{"compound": "K2PdF3Cl", "space_group": "Amm2, no. 38", "system": "In(Pd), 1-in-4 replacement", "method": "AM05", "remark": "doubtful: it includes the strain energy of another functional's geometry", "substitution energy [eV]": -1.8}